Computed values

## tetragonal Tl$_4$InBr$_5$ (I4/m), (110) facet, 7.3 Å film
vdW-DF2 results
electron affinity (EA): 2.9 eV

## triclinic Co$_2$B$_2$O$_5$ (P$\bar{1}$), substitutional cadmium impurity at the cobalt site (site 2 of 2), 1 in 8
AK13 results
net spin magnetisation per cell: 21 Bohr magnetons
largest local spin magnetic moment μ$_{spin}$: 2.760 Bohr magnetons

## triclinic FrGaSSe (P$\bar{1}$), (100) facet, 5.5 Å film
r²SCAN results
electron affinity (EA): 1.9 eV

## cubic Sm$_3$InN (Pm$\bar{3}$m), substitutional oxygen impurity at the nitrogen site, 1 in 8
PBEsol results
energy of substitution: -3.2 eV